Calculated properties

Compound; Case; Theory; Remark; Energy of the adsorbed products relative to the separated reactants [eV]
SiO2(101) (α-cristobalite, 4.9 surface Cl/nm²); reaction MoOCl4 → MoOCl3* + Cl* (opening one of the surface's Si-O bonds), 1.63 nm² cell; optB88-vdW//r²SCAN+rVV10; not checked against measurements; 1.37